[hybrid DFT (HSE06)] SrAg2SiTe4 in I222, #23: electron effective mass = 0.33 electron masses
[DFT (r2SCAN)] GaB2P3 in P3m1, #156: electron effective mass = 0.33 electron masses
[r2SCAN+D3(BJ)-ATM] Cs5CuSb2 in R-3m, #166: electron effective mass = 0.49 electron masses
[PBEsol+D3(BJ)] SrCuP in F-43m, #216: electron effective mass = 0.10 electron masses
[DFT-PBEsol] CuMg2AlS4 in I-42m, #121: electron effective mass = 0.22 electron masses
[DFT-PBEsol] Mo2WN6 in C222: electron effective mass = 0.21 electron masses
[HISS] Pb4Zr3O10 in I4/mmm, #139: electron effective mass = 0.42 electron masses
[DFT (r2SCAN)] In2Al2PSb2As in Pmm2, #25 (remark: doubtful): electron effective mass = 0.15 electron masses
[HSE06+D3(BJ)] ZnBiBr in Cmcm, #63: electron effective mass = 0.08 electron masses
[r2SCAN+D3(BJ)] Ag2TeI6 in P-31m, #162 (remark: doubtful): electron effective mass = 0.55 electron masses
[DFT (LDA)] AuZrPO5 in C2/c: electron effective mass = 0.71 electron masses
[DFT (r2SCAN)] Au3TaSSe3 in R3m, #160: electron effective mass = 0.20 electron masses